Ga2Zr5Sb (Fmmm), germanium-for-antimony substitution, sublattice concentration 1/4 by optB88-vdW (remark: doubtful: it includes the strain energy of another functional's geometry) -> ΔE_sub 0.18 eV